{"formula": "bare Pt(111)", "case": "reaction pyridine → C5H4N* + H* (by C-H scission), 1.07 nm² cell", "xc": "r2SCAN+rVV10", "remark": "its electronic state is in doubt", "Bader charge of the reacting Pt atom at the transition state [e]": 0.05, "Bader charge of the reacting C atom at the transition state [e]": 0.36, "Bader charge of the reacting H atom at the transition state [e]": 0.08}